Simulation summary

Formula, Space group, Case, Method, Remark, Result
gaseous SiF3(OPh)⁺, -, "doublet, cation of: trifluoro(phenoxy)silane", ωB97X-D3(BJ), -, shortest Si–F bond length (central atom to ligand) 1.550 Å; center-to-ligand d_max(Si–F) 1.560 Å; distance between the silicon and oxygen atoms 1.679 Å; min ∠F-Si-F 111 °; widest angle at silicon between two Si–F bonds 113 °; F-Si-O bond angle (min.) 105 °
"the aqueous conversion of [Ce(C2H5O7P2)(OH)(H2O)5]⁻ (square antiprismatic, doublet, ligand bound by 2 phosphoryl O, protonated at alcohol O and phosphoryl O) to [Ce(C2H5O7P2)(OH)(H2O)3]⁻ (octahedral, doublet, ligand bound by 2 phosphoryl O, protonated at alcohol O and phosphoryl O)", -, "balanced by liquid water; ligand, in any protonation state: 1-hydroxyethane-1,1-diphosphonate", ωB97M-V/SMD//B3LYP-D4 with no outer waters, not checked against measurements, ΔG°(25 °C) -13.3 kJ mol⁻¹
otherwise chlorine-terminated Si(001)-2×1 surface, -, "reaction Si3H8(g) → SiH(SiH3)2* + H* (dissociative adsorption) at the two atoms of one dimer (bare Si and bare Si), 2.36 nm² cell", transition-state theory on HSE06-D3(BJ)//r2SCAN+rVV10 with a ωB97M-V cluster correction, r2SCAN+rVV10 missed its lab check on barriers, log10 of the barrier-crossing rate in s⁻¹ per vacant site from the gas phase at 400 °C and 1 Torr 4.0; log10 of the barrier-crossing rate in s⁻¹ per vacant site from the gas phase at 600 °C and 1 Torr 3.3; log10 of the barrier-crossing rate in s⁻¹ per vacant site from the gas phase at 800 °C and 1 Torr 2.9; log10 of the barrier-crossing rate in s⁻¹ per vacant site from the gas phase at 1000 °C and 1 Torr 2.6; base-10 logarithm of the forward reaction rate constant (s⁻¹) from the adsorbed complex at 400 °C 10.1; base-10 logarithm of the forward reaction rate constant (s⁻¹) from the adsorbed complex at 600 °C 10.7
the gas-phase dissociative electron attachment e⁻ + Ru(Me-amd)(CO) → Ru(CO)⁻ + Me-amd, -, "Me-amd: N,N'-dimethylacetamidinato", ωB97M-V//ωB97X-D3(BJ), not checked against measurements, thermochemical onset at 0 K 2.51 eV
monoclinic HfO2(001) with a bridging hydroxyl coverage of 7.6 OH/nm², -, "reaction O-H* + MoO2Cl2 → O-MoO2Cl* + HCl (first ligand exchange), 1.06 nm² cell", r2SCAN+rVV10, this method missed its lab check on barriers; a lower path may exist, "surface reaction barrier from the adsorbed reactant, E_act 1.83 eV; ΔE‡ measured from the infinitely separated reactants -0.27 eV; barrier for the back reaction of the adsorbed products 1.55 eV"
adsorbed F atom on Co(0001), -, -, detailed balance with unit sticking on RPBE//rev-vdW-DF2, the same calculation in rev-vdW-DF2 missed its lab check on binding energies, "desorption rate constant at 200 °C, log10(k/s⁻¹) -26.1; desorption rate constant at 300 °C, log10(k/s⁻¹) -19.0; desorption rate constant at 400 °C, log10(k/s⁻¹) -14.0"
a 5-atom Pd cluster on α-cristobalite SiO2(101) with 4.9 single silanols per nm², -, unreacted with the surface, r2SCAN+rVV10, this method missed its lab check; may include a change of the surface itself; the program warned about an electronic state; the flat form isn't level, energy of the heaped or upright form less the flat-lying form -0.47 eV
reaction Mo((CH3)3CN)Cl* → MoCl* + (CH3)3CN* on Mo(110), -, -, r2SCAN+rVV10//rev-vdW-DF2, the same calculation in rev-vdW-DF2 missed its lab check; the saddle is mainly another motion than the bond's breaking, barrier height from the adsorbed reactant to the transition state 0.60 eV
bare anatase TiO2(101), -, "ordered monolayer of the carboxylic acid C12H24O2 (R-COOH → RCOO* + H*, R = undecyl, H* on a surface anion), 5.17 molecules per nm², 2 per cell", rev-vdW-DF2, -, number of gauche dihedrals in the tail chains 0 per cell; average number of bonds formed with the substrate 1 per molecule; mean bonding distance between oxygen in the molecule and titanium in the surface 1.92 Å
"O vacancy with 2 of its neighboring O swapped for 2 N, near the a-Al2O3/a-InGaZnO4 interface", -, 6.4 Å into the amorphous InGaZnO4 from interface 1, HISS, one site in one model; includes a wider rearrangement of the stack; an unsure charge correction; the same calculation in HSE06 missed its lab check, +4/+3 trap level above the valence band edge of amorphous InGaZnO4 1.94 eV; +3/0 trap level above the valence band edge of amorphous InGaZnO4 2.50 eV
a-InGaZnO (In:Ga:Zn = 4:1:1), -, "In atom (bonded to 5 O; 3.91 Å from the defect) at an O vacancy (charge 0; the missing O was bonded to 2 In and 2 Ga; nearest metals Ga at 1.5 Å, Ga at 1.7 Å, In at 2.3 Å, In at 2.4 Å and Ga at 3.4 Å)", DFT-r2SCAN, "such values missed their lab check, which had only other elements; a learned potential made the glass; the structure isn't a minimum in HSE06", ¹¹⁵In NQCC (C_Q) -238 MHz; η (EFG) 0.51
I transfer from adsorbed SiIOC(CH3)(CHC(CH3)(O)) to the Si-terminated (011) surface of MnP-type RhSi (lattice constants b < a < c) to form SiOC(CH3)(CHC(CH3)(O))* and I*, -, -, rev-vdW-DF2, this method missed its lab check, barrier height from the adsorbed reactant to the transition state 0.82 eV
Ru(0001) (clean surface), -, "reaction CoCp(CO)2 → C7H4CoO2* + H* (by C-H scission; CoCp(CO)2 = dicarbonyl(cyclopentadienyl)cobalt), 1.01 nm² cell, gas at 10 Pa", transition-state theory on optB88-vdW//r2SCAN+rVV10, r2SCAN+rVV10 missed its lab check on sticking probabilities; a lower path may exist; assumes that the H is carried off; with estimated vibrations, "log10 of the net rate per site in s⁻¹ at 150 °C, ignoring competing reactions 4.2; log10 of the net rate per site in s⁻¹ at 250 °C, ignoring competing reactions 4.2; log10 of the net rate per site in s⁻¹ at 350 °C, ignoring competing reactions 4.2; log10 of the net rate per site in s⁻¹ at 450 °C, ignoring competing reactions 4.2"
the aqueous cleavage of the Si-N bond of Si(NH2)3-NHSi(CH3)3 (a cluster model of SiCN) by HF2⁻, -, "3 further explicit waters, etchant at 1 mol/L, associative path", LC-ωPBE-D3(BJ)/SMD//B3LYP-D4, "this method missed its lab check; in ωB97M-V/SMD it lies below a neighboring minimum, so is no barrier from that side", "G_rel of the 2nd TS (H transfer, 25 °C, reference: reactants at infinite separation) 15.9 kJ mol⁻¹"
H atom loss from gaseous Ta(O)H to form TaO, -, -, ωB97M-V//ωB97X-D3(BJ), not checked against measurements; a ground state's spin is unsure, bond dissociation energy (BDE) at 0 K 2.45 eV
"Ge–H bond-breaking reaction of Ge(SiH3)3–H, a cluster model for SiGe, with OH⁻(aq)", -, "3 further explicit waters, etchant at 1 mol/L, direct path with no adduct", PBE0-D3(BJ)/SMD//B3LYP-D4, this method missed its lab check; the change with temperature is unreliable; ωB97M-V's barriers for Ge and SiGe are far above those from measured etch rates, "log₁₀(k_TST/s⁻¹) per bond (80 °C, [etchant] = 1 M) -6.1"
gas-phase dissociation ZnCl(dmp)⁺ → ZnCl + dmp⁺ (rearranged), -, dmp: 3-dimethylaminopropyl, ωB97M-V//ωB97X-D3(BJ), not checked against measurements, 0 K dissociation energy 0.57 eV
cobalt monosilicide (CoSi), "P2_13, cubic", "Si_Co–Co_i defect pair, lowest such form found", r2SCAN + dilute-defect thermodynamics, not checked against measurements, "Arrhenius formation energy at 300 °C at exact stoichiometry 6.43 eV; effective defect formation energy E_f,eff from the local Arrhenius slope of concentration at 300 °C, off-stoichiometric with 0.2 at.% excess Co 6.98 eV; effective defect formation energy E_f,eff from the local Arrhenius slope of concentration at 300 °C, off-stoichiometric with 0.2 at.% excess Si 5.33 eV"
non-crystalline In-Ga oxide of metal composition In:Ga = 1:2, -, "In atom (neighbours O at 2.12, 2.15, 2.16 and 2.26 Å; H at 1.77 Å; nearest metal Ga at 2.99 Å; 1.77 Å from the defect) at interstitial H (charge -1; as H on metal; nearest metals In at 1.8 Å, Ga at 1.9 Å, Ga at 3.2 Å, In at 3.3 Å and Ga at 3.7 Å)", LAK on r2SCAN geometries, "such values missed their lab check, which had only other elements; a learned potential made the glass; usually not the lowest form at this charge", ¹¹⁵In NQCC (C_Q) -209 MHz; η (EFG) 0.55
t-zirconium dioxide, -, Zr-site C, DFT-r2SCAN, -, C–O nearest-neighbour bond length for charge -4 1.42 Å; displacement of C from the lattice site in charge state -4 2.16 Å
a-Al2O3 with a surface OH coverage of 7.2 per nm², -, "MoO2Cl2 adsorbed on a full inhibitor layer of benzotriazole (bound by benzotriazole + OH* → C6H4N3* + H2O; 3.6 per nm²), 1.11 nm² cell", rev-vdW-DF2//r2SCAN+rVV10, not checked against measurements; one patch of a glass that a learned potential made; the slab has a lower form, E_ads of the molecule (negative = bound) -0.41 eV
rupture of the Si–O linkage of SiF3-OSi(OH)3 (a molecular model of SiO2) on attack by HF together with H3PO4 in water, -, "3 further explicit waters, etchant at 1 mol/L, its parts already together, associative path", ωB97M-V/SMD//B3LYP-D4, this method missed its lab check, Gibbs free energy of the fourth intermediate (adduct) relative to the separated reactants at 25 °C 23.2 kJ mol⁻¹; Gibbs energy change from the separated reactants to the fifth transition state (Si–O bond rupture) at 25 °C 28.7 kJ mol⁻¹; ΔGPC relative to isolated reactants (T = 25 °C) 15.4 kJ mol⁻¹
Pd5B2, "C2/c, monoclinic", "r2SCAN structure, axes b < c < a", LAK + Boltzmann transport with a constant mean free path, the same calculation in r2SCAN missed its lab check; a component's sign depends on the scattering that is assumed, "ordinary RH at 295 K (low-field limit, directional average, negative if electron-like) 0.928 ×10⁻¹⁰ m³/C"
cobalt grain boundary diffusion in fcc copper at the Σ9 (221)[1-10] symmetric tilt GB, -, -, RPBE, the same calculation in r2SCAN missed its lab check, "relative stability of substitutional Co (energy above the lowest-energy Co state there) 0.00 eV; substitutional cobalt–copper vacancy pair energy relative to the most stable cobalt state there 0.68 eV; relative energy of the Co interstitial or interstitialcy, referenced to the most stable Co state there 0.83 eV"